| Compound | Symmetry | System | Functional | Remark | Result |
|---|---|---|---|---|---|
| the reaction SiClOH* → OH* + SiCl* on Si-terminated Mo5Si3(110) | - | - | harmonic transition-state theory on RPBE//rev-vdW-DF2 | - | base-10 logarithm of the forward reaction rate constant in s⁻¹ at 200 °C 2.1; base-10 logarithm of the forward reaction rate constant in s⁻¹ at 300 °C 3.9; base-10 logarithm of the forward reaction rate constant in s⁻¹ at 400 °C 5.2; log10 k$_b$ (s⁻¹ per site, unit coverages) at 300 °C 7.0 |
| gaseous TaBr | - | name: tantalum monobromide | B2GP-PLYP-D3(BJ)//ωB97X-D3(BJ) | not checked against measurements; spin-contaminated | E(neutral) − E(anion) at the anion's equilibrium geometry 1.50 eV |
| amorphous SiO2 with 4.1 OH per nm² | - | band of the antisymmetric deformation of CH3 bonded to N (mixed with the umbrella of CH3 bonded to N; 8 modes per cell) at the reacting site before the step O-H* + O-Hf(C5H5)(NMe2)2* → (O)2Hf(C5H5)(NMe2)* + HNMe2 (earlier: HfCp(NMe2)3 binds at O-H and loses NMe2 as HNMe2), 1.5 nm² cell | GGA-PBEsol | not checked against measurements; one small patch, and a learned potential made the glass | integrated IR absorption intensity per cell, polarised along the surface normal 18 km/mol |
| etch reaction in which H$_3$PO$_4$ in water breaks the Zn-O bond of Zn(OH)(H$_2$O)$_2$-OSn(OH)$_3$ (a cluster mimicking IGZO, ITO or another oxide of In, Ga, Zn or Sn) | - | microsolvated by 3 extra waters, 1 mol/L etchant, metal binds the entering ligand first | ωB97M-V/C-PCM//B3LYP-D4 | this method missed its lab check; the change with temperature is unreliable; the metal has fewer neighbors than in many solids, so may react far more easily than its film; the metal may hold too few waters; ωB97M-V's barriers on metals are below measured ones; forms with a further bridge, which can be much lower, were left out | log10 of the Eyring rate constant per bond (s⁻¹) at 80 °C and 1 M etchant 9.8; log10 of the Eyring rate constant per bond (s⁻¹) at 160 °C and 1 M etchant 10.4 |
| gas-phase addition TS for WOF$_4$ + BH$_3$ → WH(BH$_2$O)F$_4$ | - | singlet pathway, elementary step 1 of 2 | ωB97X-D3(BJ) | - | B–H distance (bond broken in the reaction) 1.21 Å; Mayer bond order for the boron–hydrogen bond that undergoes cleavage in the reaction 0.90; d(W–H) for the bond formed by the reaction 2.56 Å; W–H Mayer BO (bond made in the reaction) 0.08; d(B–O) for the bond formed by the reaction 1.89 Å; B–O Mayer BO (bond made in the reaction) 0.32 |
| splitting of surface-bound BO into adsorbed boron and oxygen atoms on Mo(321) | - | - | optB88-vdW//rev-vdW-DF2 | the same calculation in rev-vdW-DF2 missed its lab check | E$_a$ from the adsorbed reactant 0.90 eV |
| w-aluminum nitride | - | Zr incorporated on the Al sublattice (Zr$_{\mathrm{Al}}$), spin state with total moment 1 μB for defect charge 0 and 2 μB for defect charge -1 | HISS | - | mass-weighted displacement ΔQ between charge states 0 and -1 1.58 amu^½ Å; maximum atomic displacement between charge states 0 and -1 0.14 Å |
| RhF adsorbed on Si-terminated MnP-type RhSi(011) (axes b < a < c) | - | - | rev-vdW-DF2 | this method missed its lab check; a bond is so stretched that an adsorbate may be little more than its pieces | reaction energy of formation from solid rhodium, gaseous HF and gaseous H$_2$ -0.05 eV |
| product complex for the gas-phase ligand-exchange reaction BBr$_3$ + AlH$_3$ → BHBr$_2$ + AlH$_2$Br | - | in the singlet electronic state | ωB97M-V//ωB97X-D3(BJ) | not checked against measurements | enthalpy relative to the separated reactants at 298 K -215.9 kJ mol⁻¹ |
| NH$_2$/H-terminated Si(100)-(2×1) (one of each per dimer, all NH$_2$ on the same side of the dimer row) | - | C atom (bonded to 3 H and In; one of 3 alike) of intact adsorbed InMe3, surface concentration Γ = 0.85 nm⁻² | r2SCAN ΔSCF on r2SCAN+rVV10 geometries | not checked against measurements | C 1s core-level shift relative to C bonded to 3 H and In in gas-phase InMe3 -2.01 eV; initial-state part of the C 1s shift (relative to C bonded to 3 H and In in gaseous InMe3) -0.74 eV; final-state (screening) part of the C 1s shift (relative to C bonded to 3 H and In in gaseous InMe3) -1.27 eV |
| CHF$_3$/monoclinic HfO$_2$($\bar{1}$11) adsorption system, bare surface | - | adsorbed as the whole molecule, 0.76 per square nanometre | r2SCAN+rVV10 | - | Q$_{Bader}$(adsorbate), net -0.03 e; ΔE$_{vac}$ on adsorption -0.10 eV |
| the reaction Ru(CH3)Cp(CO)2* + O* → Ru(CH2)Cp(CO)2* + OH* on Ru(0001) | - | - | optB88-vdW//rev-vdW-DF2 | this method puts whole depositions too far uphill | Δ$_r$E for separately adsorbed species 0.17 eV |
| α-quartz GeO2 | P3121 | interstitial H next to interstitial H, in its lowest form at each charge | HSE06 | not checked against measurements | algebraically smallest eigenvalue of P$_{ij}$, the elastic dipole tensor, in the 0 charge state (positive if the crystal expands) 2.9 eV; P$_2$ (q = 0), elastic dipole tensor eigenvalue with P$_1$ ≤ P$_2$ ≤ P$_3$ (positive for expansion) 3.3 eV; elastic dipole tensor, max. principal value (q = 0, > 0 for expansion) 4.2 eV |
| non-crystalline In–Ga–Zn oxide with [In]:[Ga]:[Zn] = 2:1:1 | - | O atom (bonded to 2 In and 2 Zn; 3.34 Å from the defect) at an O vacancy (charge 0; the missing O was bonded to 2 In and 2 Zn; nearest metals Zn at 1.6 Å, In at 1.9 Å, In at 2.2 Å, Zn at 2.4 Å and In at 3.5 Å) | r²SCAN | not checked against measurements; a learned potential made the glass; with the core hole its sign may differ | O 1s BE shift (initial state only) vs. mean O BE of the defect-free film 0.21 eV; initial-state chemical shift of the O 1s XPS binding energy from the same atom's defect-free value 0.12 eV |
| gas-phase dissociative electron attachment e⁻ + Hthd → thd⁻ + H | - | parent molecule: 2,2,6,6-tetramethyl-3,5-heptanedione (enol), thd: the neutral radical of the 2,2,6,6-tetramethyl-3,5-heptanedionato ligand | r2SCAN-D4//ωB97X-D3(BJ) | not checked against measurements | 0 K thermochemical limit for the reaction 1.26 eV |
| the reaction Ti(CH3C(CH3)O)* → Ti* + CH3C(CH3)O* on Si-terminated C54-TiSi2(111) | - | - | r2SCAN+rVV10//rev-vdW-DF2 | this method puts whole depositions too far uphill | Δ$_r$E for separately adsorbed species 0.79 eV |